First-principles data

orthorhombic LiNO2 in No. 44 by r2SCAN -> theoretical band gap 2.42 eV
rhombohedral KLiSbNbO$_{6}$ in R3, rhombohedral by PBE -> density 4.805 g/cm³, mean distance to the nearest neighbour 2.064 Å, lattice constant a 5.530 Å, lattice constant c 13.96 Å, mean distance from the K site to its 3 nearest neighbours 2.589 Å
monoclinic CaMgZnN$_{2}$ in P2/c, monoclinic by PBEsol (remark: doubtful: it includes the strain energy of another functional's geometry) -> energy of formation -0.70 eV per atom
AlN by PBEsol -> lowest optical phonon at the zone centre (negative if imaginary) 235.5 cm⁻¹, mean electronic relative permittivity 4.564 [experiment: electronic permittivity 4.6]